Simulation summary

Co2Ir (space group #63); r²SCAN+rVV10; incompressibility 253 GPa